First-principles data

Crystal  Space group  System  Functional  Remark  Result
Si vacancy on the Si-terminated (101) surface of C11b MoSi₂  -  unreconstructed surface, lowest-energy termination  RPBE  the same calculation in r2SCAN missed its lab check on pure metals' adatoms; this ideal face wouldn't be stable in equilibrium  migration barrier (along [010]) 1.00 eV; migration barrier (across [010]) 1.35 eV
HfZrO4  Pc  Sc on Hf's site, polar orthorhombic phase, Hf and Zr in alternate (001) planes, charge 0, spin 1/2, about C1 symmetry, nucleus: O with 2 Zr at 2.04 to 2.14 Å and 1 Hf at 2.15 Å, 2.77 Å from the atom with the most spin  PBEsol on HSE06 geometries  a lower, rearranged state exists  isotropic ¹⁷O hyperfine coupling a -3.38 MHz; axial ¹⁷O hyperfine coupling b (A∥ = a + 2b) -4.64 MHz; quadrupole coupling eQVzz/h of ¹⁷O 1.86 MHz; net spin on the atom (in its Voronoi cell) 0.028 electrons
TaP (tantalum monophosphide)  I4₁md, no. 109  isolated 3.04 nm thick (112) slab, asymmetric slab of 28 atomic layers, Ta-terminated top surface, T = 300 K, transport along [11̄0], projected onto atomic spheres  r2SCAN meta-GGA  magnetic here, unlike the bulk, perhaps spuriously; functionals differ widely on its moments  share of the ballistic conductance (layer 19 from the top, Ta) 3.1 %; share of the ballistic conductance (layer 20 from the top, P) 0.3 %; share of the ballistic conductance (layer 21 from the top, Ta) 3.7 %; share of the ballistic conductance (layer 22 from the top, P) 0.4 %; share of the ballistic conductance (layer 23 from the top, Ta) 5.4 %; share of the ballistic conductance (layer 24 from the top, P) 0.5 %
bare (010) surface of NiSi (space group Pnma, b < a and b < c)  -  C atom (bonded to H and 2 C, and to Si of the surface) of intact adsorbed CoCp2, adsorbed at an areal density of 0.89/nm²  PBEsol ΔSCF on r²SCAN+rVV10 geometries  its lab check passed, but had no case like this; the thin slab distorts; the surface is metastable, as it has a lower form; partly dissociated, with a bond stretched by over 18%; a bond of the surface opens  core-level C 1s binding energy (from the Fermi level, calibrated to one measured line) 284.36 eV